First-principles data

Calculations on Al_Co[0] in intermetallic TiCoAl4 (Amm2, No. 38) (36-atom host supercell) with v2-sregTM yield a density of states within about 0.4 eV of the Fermi level of 0.525 states/eV per atom.
With HISS, we obtain for Fe2Co (P-6m2) a density of states within about 0.4 eV of the Fermi level of 0.515 states/eV per atom.
With r2SCAN+rVV10, we obtain for Se_Ta[0] in Hf2TaS4Se2 (P3m1, No. 156) (36-atom host supercell) a density of states within about 0.4 eV of the Fermi level of 0.224 states/eV per atom.
With DFT-PBEsol, we obtain for intermetallic HfAuAl (P31m, No. 157) a density of states within about 0.4 eV of the Fermi level of 0.484 states/eV per atom.